{"compound": "Cd2AlBiO6", "space_group": "R3", "system": "on the lattice of Cd2GaBiO6", "method": "HSE06", "calculated smallest direct gap [eV]": 1.656}